First-principles data

Pd6Cu5Sn (space group Cmmm) / r2SCAN / formation energy -0.25 eV/atom
La5Ga2Sn5 (space group C2/m) / r2SCAN / formation energy -0.81 eV/atom
KScH2As2O8 (space group C2/c) / r2SCAN / formation energy -1.91 eV/atom
Ba2Pd3As3 (space group Immm) / r2SCAN / formation energy -0.94 eV/atom
FeCo (space group Fd-3m) / r2SCAN / formation energy -0.10 eV/atom
Tl9GdSe6 (space group I4/m) / r2SCAN+rVV10 / formation energy -0.70 eV/atom
YCr2C2 (space group Fddd) / r2SCAN / formation energy -0.21 eV/atom
Rb2ThTeO6 (space group Fm-3m) / r2SCAN / formation energy -2.34 eV/atom
CsHgNpS3 (space group Cmcm) / r2SCAN+rVV10 / formation energy -1.38 eV/atom
Nb2Fe3Co (space group R-3m) / r2SCAN / formation energy -0.04 eV/atom
Y2Pd3AgGe4 (space group P-4m2) / r2SCAN / formation energy -0.69 eV/atom
sulfuryl fluoride (SO2F2) (space group P4_12_12) / r2SCAN+rVV10 / formation energy -1.67 eV/atom
VMnFeGe (space group F-43m) / r2SCAN / formation energy -0.14 eV/atom
C4H6CuO5 (space group Pmn2_1) / r2SCAN+rVV10 / formation energy -0.75 eV/atom
TiPt9In2 (space group P4/mmm) / r2SCAN / formation energy -0.63 eV/atom
Rb4PoO5 (space group P-1) / r2SCAN / formation energy -1.35 eV/atom
LiCuF2 (space group R-3m) / r2SCAN / formation energy -2.22 eV/atom
C11H15BINO4 (space group P2_1) / r2SCAN+rVV10 / formation energy -0.41 eV/atom
Fe2Ni7Zn2 (space group P-1) / r2SCAN / formation energy -0.07 eV/atom
SrAuScTe3 (space group Pnma) / r2SCAN+rVV10 / formation energy -1.28 eV/atom
NpRu2RhB2 (space group Cmmm) / r2SCAN / formation energy -0.59 eV/atom
Ni14IrCu (space group Amm2) / r2SCAN / formation energy 0.03 eV/atom
Sr2AuGa3 (space group Pmm2) / r2SCAN / formation energy -0.65 eV/atom
ordered In0.5Al0.5Cl3 (space group C2) / r2SCAN+rVV10 / formation energy -1.65 eV/atom
La6InBi (space group P4/mmm) / r2SCAN / formation energy -0.49 eV/atom
Ti3CoN (space group Cmcm) / r2SCAN / formation energy -1.00 eV/atom
Ti6C3ON2 (space group C2/m) / r2SCAN / formation energy -1.66 eV/atom
RbK2NpF6 (space group P2_1/c) / r2SCAN / formation energy -3.39 eV/atom
RbSrDyCl6 (space group P-31c) / r2SCAN+rVV10 / formation energy -2.68 eV/atom
La3AlC (space group Pm-3m) / r2SCAN / formation energy -0.28 eV/atom
YAcAu2Si2 (space group P-3m1) / r2SCAN / formation energy -0.91 eV/atom
Zr5MnSb3 (space group P-62m) / r2SCAN / formation energy -0.66 eV/atom